Within MS1, the (110) NbMo<sub>2</sub>Pt surface in No. 40 (10.2 Å film) is found to have a work function of 4.30 eV.
H<sub>i</sub>[0] in Ir<sub>2</sub>NiCu<sub>2</sub>Al<sub>3</sub> in No. 35 (32-atom cell) was studied in HSE, where its near-Fermi-level density of states (DOS, window half-width ≈ 0.4 eV) equals 0.326 states/eV per atom.
Within HISS, a sheet of Ga2TeS in C2/m (2 layers) is found to have an electron affinity χ of 3.83 eV.
Within HSE, Mg<sub>6</sub>AuBi<sub>2</sub> in No. 189 is found to have a near-Fermi-level density of states (DOS, window half-width ≈ 0.4 eV) of 0.199 states/eV per atom.
Within r²SCAN, CaScB<sub>4</sub> in No. 191 is found to have a V/N of 11.1 A^3/atom.
A neutral Hf interstitial in Hf2NbS3Te3 in P3m1 (36-atom cell) was studied in HSE12, where its near-Fermi-level density of states (DOS, window half-width ≈ 0.4 eV) equals 0.196 states/eV per atom.
Ni<sub>Rh</sub> in ScRh<sub>2</sub>CoB in No. 123 (1 in 12) was studied in r²SCAN, where its cell parameter a equals 4.075 Å, its lattice parameter c equals 3.884 Å, its average nearest-neighbor distance at the 2-coordinate dopant site equals 1.957 Å and its change in average atomic volume equals -0.909 %.
Within HSE, Va<sub>Sb</sub>[0] in Ca<sub>4</sub>Sb<sub>2</sub>S in No. 122 (28-atom cell, from the pure elements) (remark: doubtful: it includes the strain energy of another functional's geometry) is found to have a defect formation enthalpy ΔH<sub>f</sub> of 4.03 eV.
P<sub>Se</sub> (site 2 of 2) in Sn<sub>6</sub>Sb<sub>2</sub>TeSe<sub>3</sub> in No. 2 (1 in 9) was studied in optB88-vdW (remark: doubtful: the cells may differ in a second way, such as a distortion that only some of them made, so their differences needn't come from the stated change), where its near-Fermi-level density of states (DOS, window half-width ≈ 0.4 eV) equals 0.413 states/eV per atom.
CuAgAu<sub>2</sub>In<sub>2</sub>Al<sub>2</sub>Te<sub>8</sub> in No. 5 was studied in LC-ωPBE, where its V/N equals 29.7 A^3/atom.
A sheet of copper(II) tetracyanoborate in C2/m (1 monolayer) was studied in rVV10, where its max. atomic spin moment m<sub>s</sub> equals 0.702 μB.
Within HSE12, the (101) surface of Sc4Zn in I4/mmm (6.4 Å film) is found to have a work function of 2.80 eV.